Computed values

Cs2Te2S [P21] was studied in r2SCAN+rVV10, where its magnetic moment equals 0.00 μB/atom. orthorhombic PrNiGe [Pnma] was studied in r2SCAN (remark: 4f moments left out), where its magnetic moment equals 0.00 μB/atom. Within PBEsol, hexagonal TiWC2 [P63/mmc] is found to have a magnetic moment of 0.00 μB/atom. monoclinic La3CdRh4O14 [C2] was studied in r2SCAN (remark: the magnetic order is undecided), where its magnetic moment equals 0.00 μB/atom. rhombohedral BePdO3 [R-3c] was studied in r2SCAN, where its magnetic moment equals 0.00 μB/atom. Within HSE06, monoclinic CaTaSbO6 [P2/c] is found to have a magnetic moment of 0.00 μB/atom. Cu3AgP8 [Pc] was studied in r2SCAN, where its magnetic moment equals 0.00 μB/atom. gamma-tin nitride was studied in r2SCAN, where its magnetic moment equals 0.00 μB/atom. trigonal La7Mg2N8 [P-3m1] was studied in PBEsol, where its magnetic moment equals 0.00 μB/atom. Within r2SCAN+U, Tl4TiSnO6 [P21/m] is found to have a magnetic moment of 0.00 μB/atom. Within r2SCAN+rVV10, monoclinic RbSbS2 [C2/c] is found to have a magnetic moment of 0.00 μB/atom. Within revTPSS, KAgGeS3 [Pc] is found to have a magnetic moment of 0.00 μB/atom.